DFT results

When the (11-20) face of Cr2SbTe (P-6m2, hexagonal) (6.0 Å film) is calculated with GGA-PBEsol, the electronic DOS in a window of about ±0.2 eV centered on the Fermi energy is 0.571 states/eV per atom, the DOS spin polarization near E_F is 29.38 % and the maximum site-projected spin moment is 3.269 μ_B. We ran HSE06@PBE on a (010)-oriented film of InAl2P3 (about 12 Å thick ({110} on the underlying cubic axes), with Sb for the outermost P) and found that its calculated E_g^dir is 1.444 eV. We ran PET-OMat-S (machine-learned potential) on Pb2SnSeTe2 (P-3m1, trigonal) and found that its formation enthalpy is -0.42 eV atom⁻¹. We ran GGA-PBEsol on a (100) film of GaAl3 (about 13 Å thick ({211} on the underlying cubic axes), with Si for the outermost Ga) (remark: doubtful: the k-mesh, or the interpolation on it, may be too coarse) and found that its electronic DOS in a window of about ±0.2 eV centered on the Fermi energy is 0.381 states/eV per atom. We ran GGA-PBEsol on the (110) surface of Sn7S2Se5 (C2/m) (8.1 Å film) and found that its VBM depth below vacuum is 4.77 eV. When neutral interstitial fluorine (F_i) in ThAgPO (P4/nmm, tetragonal) (32-atom cell) is calculated with AM05, the electronic DOS in a window of about ±0.4 eV centered on the Fermi energy is 0.208 states/eV per atom. When ordered Hf0.75Ti0.25N (Pm-3m, cubic) is calculated with GGA-PBE, the electronic DOS in a window of about ±0.4 eV centered on the Fermi energy is 0.378 states/eV per atom. When a substitutional arsenic impurity at the nitrogen site (As_N) (next to 4 Hf and 2 Ti) in ordered Hf0.5Ti0.5N (P4/mmm, tetragonal) (12.5% As) is calculated with GGA-PBEsol, the electronic DOS in a window of about ±0.4 eV centered on the Fermi energy is 0.399 states/eV per atom. In the lab, MoTe2 (P63/mmc) shows an ionisation energy of 4.9 eV ((0001) face, photoemission). We ran HSE06@PBE on a 2D slab of 3R-MoTe2 (R3m, rhombohedral) (1 layer) and found that its VBM depth below vacuum is 4.96 eV. When the (0 0 1) face of LiH (Fm-3m, cubic) (22.1 Å film) is calculated with PBE0@PBE, the VBM depth below vacuum is 5.07 eV. When the (11-20) face of In2AlAs2Sb (P3m1, trigonal) (6.5 Å film) is calculated with GGA-PBEsol, the mean nearest-neighbour (NN) spacing is 2.577 Å, the height difference between the highest and lowest nuclei in the film is 5.263 Å and the shortest interatomic distance is 2.429 Å. We ran DFT-LDA on rock-salt ZrC and found that its electronic DOS in a window of about ±0.2 eV centered on the Fermi energy is 0.156 states/eV per atom and its average band velocity magnitude at E_F is 5.620 10⁵ m/s. When ordered Hf0.5Ti0.5Si0.5Ge0.5O4 (I-4m2, tetragonal) is calculated with SevenNet-l3i5 (machine-learned potential), the G_VRH is 88.15 GPa, the Young's modulus E in the Hill approximation is 233.3 GPa, the elastic modulus C11 is 363.9 GPa, the elastic modulus C12 is 117.5 GPa, the elastic modulus C13 is 153.3 GPa and the elastic modulus C33 is 417.2 GPa. When the (1 1 0) face of RbBr (Pm-3m, cubic) (5.6 Å film) is calculated with PBE+D3(BJ), the VBM depth below vacuum is 5.30 eV. We ran GGA-PBEsol on MgFeF4 (Cmmm, orthorhombic) and found that its V/N is 11.4 Å^3/atom. We ran r²SCAN on the (0 1 0) face of CaF2 (Pnma, orthorhombic) (7.1 Å film) and found that its E_vac − E_CBM is 0.78 eV.